First-principles data

Task: estimate the GGA-PBEsol result for the (10-10) surface of Y3Au2Ag3 (space group P-62m) (19.1 Å film).
Answer: electron work function 3.49 eV

Q: What does HISS+SOC give for a (110)-oriented surface of AgLaYZn (space group P4mm, #99) (7.7 Å film)?
A: The computed E_gap is 0.00 eV.

Task: estimate the r2SCAN+rVV10 result for a (110)-oriented surface of thortveitite-type As₂Mn₂O₇ (5.2 Å film) (remark: not the ground state).
Answer: E_vac − E_VBM 6.34 eV

Q: What does SevenNet-l3i5 (machine-learned potential) give for LuO₁₂Sr₅ (space group Cm, #8) (close pair)?
A: The pairwise interaction energy ΔE_int (positive = repulsive) is -0.334 eV.

Task: estimate the vdW-DF2 result for an In_Po center in Br₆PoRb₂ (space group Fm3̄m, #225) (1 in 4) (remark: doubtful: the moment doesn't fit the electron count, so bands are partly filled on this k-mesh).
Answer: net spin magnetization integrated over the cell 0.643 μB and maximum site-projected spin moment 0.051 μB

Q: What does LDA give for a Sb_Ca center in CaO₄Ti₂ (space group Cmcm, #63) (1 in 6)?
A: The mean density of states in a window of roughly ±0.4 eV centred on E_F is 0.450 states/eV per atom.

Task: estimate the r²SCAN result for a (0001) film of Pd3Cu (about 9 Å thick, with Mn for the outermost Cu).
Answer: spin polarization near the Fermi level -25.28 % and maximum site-projected spin moment 4.252 μB

Task: estimate the HSEsol result for Te substituting for I (site 1 of 2) in CsCrI3 (space group Pbcn) (1 in 24) (remark: doubtful).
Answer: computed largest eigenvalue gap in the neighborhood of the Fermi level 0.803 eV and computed E_LUMO − E_HOMO 0.803 eV

Task: estimate the GGA-PBEsol result for a Pt_Ni center (11-fold site) in MnNi₅P (space group P4/mmm, #123) (1 in 20).
Answer: mean density of states in a window of roughly ±0.4 eV centred on E_F 0.618 states/eV per atom, spin polarization near the Fermi level 36.99 %, net spin magnetization integrated over the cell 16.84 μB and maximum site-projected spin moment 3.355 μB

Q: What does GGA-PBEsol give for a (110)-oriented surface of Al₄CoNi₂Pt (space group P4mm, #99) (8.1 Å film)?
A: The electron work function is 4.90 eV.

Q: What does PET-OMAD-S (machine-learned potential) give for the (10-11) surface of La6Al7 (space group R-3m) (5.0 Å film)?
A: The surface energy per unit area is 0.89 J/m^2.

Q: What does PET-MAD-S 1.6 (machine-learned potential) give for CuPdScSn (space group F4̄3m, #216)?
A: The cell volume per atom is 16.8 Å3/atom.

Q: What does HSE give for AlBGaIn₃P₆ (space group Cm, #8)?
A: The enthalpy of formation is -0.29 eV per atom.

Q: What does r²SCAN give for CuPd₂Sc₃ (space group P4/mmm, #123)?
A: The cell volume per atom is 17.6 Å3/atom.

Q: What does HSE give for the (11-20) surface of K2Na2HgAs2 (space group R-3m) (13.3 Å film)?
A: The surface energy per unit area is 0.27 J/m^2.

Task: estimate the PET-OMat-S (machine-learned potential) result for an In_Cu center in 3R delafossite CuO₂Y (1 in 13).
Answer: energy of substitution 0.51 eV

Task: estimate the PET-OMat-S (machine-learned potential) result for the (11-20) surface of Pb4SnS5 (space group R-3m) (4.2 Å film).
Answer: surface energy per unit area 0.15 J/m^2

Task: estimate the SOGGA result for a free-standing 2D crystal of AtHfN.
Answer: E_vac − E_VBM 5.03 eV

Q: What does GGA-PBEsol give for HfO₈Zr₃ (space group P422, #89)?
A: The mean clamped-ion dielectric constant is 5.548, the long-wavelength index of refraction (isotropic average) is 2.355 and the linear birefringence (e-ray index minus o-ray index) is 0.050.

Task: estimate the r²SCAN result for Au substituting for Ga in V2GaC (space group P63/mmc) (1 in 8).
Answer: energy of substitution 0.54 eV

Q: What does r2SCAN+D3(BJ)-ATM give for a (112̄0)-oriented surface of Mo₄NbRu₂Ti (space group R3̄m, #166) (11.0 Å film)?
A: The electron work function is 4.55 eV.

Task: estimate the r2SCAN+SOC result for a neutral Ag_Cu center in AgCu₂ (space group Fd3̄m, #227) (48-atom cell, Cu-rich).
Answer: formation enthalpy 0.25 eV

Task: estimate the HSE result for the (110) surface of Mn2Ag2AsS6 (space group C2/m) (10.1 Å film) (remark: not the ground state; doubtful: it includes the strain energy of another functional's geometry).
Answer: surface energy per unit area 0.16 J/m^2

Task: estimate the B3LYP result for Ag₄SSeSi₂Te₄ (space group Cm, #8) (remark: doubtful: it includes the strain energy of another functional's geometry).
Answer: mixing enthalpy with respect to Cmc21 Ag₂SiSeTe₂ and Cmc21 Ag₂SiSTe₂ 0.865 meV atom⁻¹

Q: What does r2SCAN+rVV10 give for a free-standing 2D crystal of S₈TiZr₃ (space group R3̄m, #166) (2 layers)?
A: The E_vac − E_CBM is 5.70 eV.

Task: estimate the PET-OMat-S (machine-learned potential) result for Ni substituting for Al in HfFePdAl (space group I-4m2) (1 in 8).
Answer: energy of substitution 1.23 eV

Task: estimate the HSE result for a Ge_As center (next to 4 Ga) in AlAs₂Ga₄P₃ (space group Cm, #8) (1 in 6).
Answer: computed largest eigenvalue gap in the neighborhood of the Fermi level 1.494 eV and computed E_LUMO − E_HOMO 0.000 eV

Q: What does GGA-PBEsol give for AgB₂CuS₄ (space group I4̄, #82)?
A: The effective mass of electrons is 0.57 m_e.

Q: What does GGA-PBEsol give for the (100) surface of Sr2Pt2In (space group C2/c) (9.9 Å film)?
A: The surface energy per unit area is 0.90 J/m^2.

Q: What does r²SCAN give for a (001)-oriented surface of Mo₂Pt₅Rh₂ (space group C2/m, #12) (15.6 Å film)?
A: The electron work function is 5.02 eV.

Task: estimate the r²SCAN result for a Sn_Ti center (site 2 of 2) in N₇NbTi₄Zr₂ (space group R3̄m, #166) (8.33% Sn).
Answer: unit cell dimension a 3.105 Å, c 53.14 Å, average distance from the dopant site to its 6 nearest neighbors 2.169 Å and relative variation of the volume per atom 1.610 %

Task: estimate the GGA-PBEsol result for an In_Pd center (next to 6 Ag, 4 Pd and 2 Sn) in Ag₂Pd₃Sn (space group P2/m, #10) (1 in 12).
Answer: energy of substitution 0.42 eV